Crystal  System  Functional  Remark  Result
amorphous Ga-Zn oxide (Ga:Zn = 1:5)  Ga atom (neighbours O at 1.82, 1.84, 1.84 and 1.85 Å; nearest metal Zn at 3.05 Å), defect-free, quenched sample 3  r2SCAN ΔSCF  not checked against measurements; a learned potential made the glass  E_B(Ga 2p) − ⟨E_B(Ga 2p, defect-free film)⟩ 0.21 eV
aqueous oxidation of the Si-As bond of SiH2(OH)-AsH2 (a cluster model of arsenic-doped silicon) by ClO⁻  3 further explicit waters, etchant at 1 mol/L, one-step oxidation  LC-ωPBE-D3(BJ)/SMD//B3LYP-D4  this method missed its lab check  ΔG(separated reactants → reactant complex) at 25 °C 18.2 kJ mol⁻¹; Gibbs energy of the transition state relative to the separated reactants (Si-O forms, As-O forms, Si-As breaks and O-Cl breaks, 25 °C) 40.7 kJ/mol; ΔG(separated reactants → product complex) at 25 °C -341.8 kJ mol⁻¹